Simulation summary

Crystal & Symmetry & Method & Electrons per atom (filled shells, B 2p) & Band centre from the valence band top (filled shells, B 2p) [eV] & Electrons per atom (filled shells, O 2p) & Band centre from the valence band top (filled shells, O 2p) [eV] \\
\hline
YMn₂AlO₈B₂ & Pc, No. 7 & r2SCAN+U & 1.0 & -6.09 & 5.1 & -4.23 \\